Q: What does r²SCAN+rVV10 give for Sn(100)/HfO2(−111) (baddeleyite structure)?
A: The spacing is 2.31 Å.

Q: What does r²SCAN+rVV10 give for face-centered cubic Ag(111)/tetragonal AgAlSe2(103), coincidence cell 2?
A: The shortest distance across is 2.63 Å and the interface dipole is -0.734 eV.